compound & system & functional & remark & result \\
\hline
TiN(111) with a full monolayer of O at the next-layer N lattice sites and 1/3 ML H bonded to O & tetrakis(tert-butoxo)hafnium adsorbed, 1.62 nm² surface unit cell, gas-phase pressure of 10 Pa & transition-state theory on rev-vdW-DF2//r2SCAN+rVV10 & not checked against measurements; a lower, reacted state exists & log10 of the equilibrium fractional coverage by the intact molecule, ignoring reactions (250 °C) -10.4 \\
bare W(110) & reaction Hf(MeCp)2Me2 → C14H19Hf* + H* (by C-H scission; Hf(MeCp)2Me2 = dimethylbis(methylcyclopentadienyl)hafnium) at a full inhibitor layer of acetic acid (bound by AcOH → C2H3O2* + ½ H2; 7.4 per nm²), 1.48 nm² cell & optB88-vdW//r2SCAN+rVV10 & not checked against measurements; from a constrained structure, not a true saddle; the inhibitors move aside, over an unknown barrier & transition-state energy (relative to the separated reactants) 4.48 eV; shift of the transition-state energy by the inhibitor (inhibited less uninhibited surface, each at its best site) 6.14 eV \\
a-SiO$_{2}$ with a surface OH coverage of 4.1 per nm² & reaction O-H* + Ru(tmm)(CO)3 → O-Ru(CO)3(tmm·H)* (Ru(tmm)(CO)3 = tricarbonyl(trimethylenemethane)ruthenium) at a full inhibitor layer of (dimethylamino)dimethyl(octyl)silane (bound by SiMe2(nOct)(NMe2) + H* → SiC10H23* + C2H7N; 2.8 per nm²), less one molecule per cell,, surface cell area 1.45 nm² & ωB97M-V//r2SCAN+rVV10 & not checked against measurements; one patch of a glass that a learned potential made; the reference layer relaxed to a lower form; the slab has a lower form & transition-state energy (relative to the separated reactants) 0.89 eV; activation barrier (from the adsorbed state) 1.67 eV; shift of the transition-state energy by the inhibitor (inhibited less uninhibited surface, each at its best site) 0.76 eV; reaction energy (from the separated reactants to the adsorbed products) -0.52 eV \\
a-HfO$_{2}$ with a surface OH coverage of 6.7 per nm² & reaction HfCl4 → HfCl3* + Cl* at a full inhibitor layer of butanoic acid (bound by nPrCOOH + OH* → C4H7O2* + H2O; 5.0 per nm²), 1.19 nm² surface unit cell, gas-phase pressure of 10 Pa & transition-state theory on ωB97M-V//r2SCAN+rVV10 & not checked against measurements; from a constrained structure, not a true saddle; in the adsorbed product the ligand only bridges to the surface; one patch of a glass that a learned potential made; other bonds change too; the inhibitors move aside, over an unknown barrier; the top may be a constrained point on the way into the layer; the top of the way in, as none of the reaction's own was located; with estimated vibrations & log10 of the reverse rate constant in s⁻¹ (250 °C) -0.7 \\
clean (0001) facet of Ru & reaction HfCl4 → HfCl3* + Cl* at a full inhibitor layer of 1,2-ethanedithiol (bound by ethanedithiol → C2H5S2* + ½ H2; 3.2 per nm²), less one molecule per cell,, 1.57 nm² surface unit cell, gas-phase pressure of 10 Pa & transition-state theory on rev-vdW-DF2//r2SCAN+rVV10 & not checked against measurements; from a constrained structure, not a true saddle; with estimated vibrations & Arrhenius activation energy of the reaction from the adsorbed state (250 °C) 0.20 eV; log10 of the rate constant of the reaction from the adsorbed state in s⁻¹ (250 °C) 11.2; log10 of the reverse rate constant in s⁻¹ (250 °C) 9.7; log10 of the forward rate per site in s⁻¹, ignoring the reverse reaction (250 °C) 4.1 \\
clean (111) facet of Cu & (cyclopentadienyl)tris(dimethylamido)hafnium adsorbed on a full inhibitor layer of butanoic acid (bound by nPrCOOH → C4H7O2* + ½ H2; 6.1 per nm²), 1.48 nm² surface unit cell, gas-phase pressure of 10 Pa & transition-state theory on rev-vdW-DF2//r2SCAN+rVV10 & not checked against measurements; with estimated vibrations & log10 of the equilibrium fractional coverage by the intact molecule, ignoring reactions (250 °C) -11.5 \\